DFT results

Within r2SCAN on r2SCAN+rVV10 geometries, a surface Ga atom (bonded to 4 O, and to Cl of the adsorbate; 1.9 Å below the adsorbate-free surface's top heavy atom) beside intact adsorbed BCl3 on bare a-InGaZnO4 (0.86 nm⁻² coverage) (remark: one small patch, and a learned potential made the glass; partly dissociated, with a bond stretched by over 18%; at best metastable, as a reacted form is lower) is found to have a Bader charge of Ga (ground state) of 1.86 e and a Bader charge of Ga (with the core hole, counting its charge) of 2.22 e.
Within DFT-r2SCAN, the (v(As) + v(Ga)) complex in zinc-blende gallium monoarsenide (charge 0, atom: Ga with 3 As at 2.39 to 2.40 Å, 3.0 Å from the defect) is found to have a Bader charge of Ga (ground state) of 0.62 e and a change in the Bader charge of Ga (from the perfect crystal) of -0.05 e.
Within r2SCAN on r2SCAN+rVV10 geometries, a surface Ga atom (bonded to 3 N, and to O of the adsorbate; level with the adsorbate-free surface's top heavy atom) beside reacted acetic acid (split into C2H3O2 (on Ga) and H (on N)) on bare GaN(10-10) (coverage 1.01 per nm²) (remark: other products may be lower) is found to have a Bader charge of Ga (ground state) of 1.67 e and a Bader charge of Ga (with the core hole, counting its charge) of 2.00 e.
Within DFT-r2SCAN, the (v(Ga) + H(i)) complex in monoclinic gallia (q = -2, sites: Ga (4 O at 1.84–1.87 Å), Ga (4 O at 1.84–1.87 Å) and Ga (4 O at 1.84–1.87 Å)) is found to have a Bader charge of Ga (one atom 1.0 Å from the defect's centre) of 1.99 e, a Bader charge of O (mean over 2 atoms 1.5 Å from the defect's centre) of -1.32 e, a Bader charge of O (one atom 1.7 Å from the defect's centre) of -1.33 e, a Bader charge of Ga (one atom 2.3 Å from the defect's centre) of 1.95 e, a Bader charge of O (one atom 2.5 Å from the defect's centre) of -1.29 e and a Bader charge of O (mean over 3 atoms 2.6 Å from the defect's centre) of -1.31 e.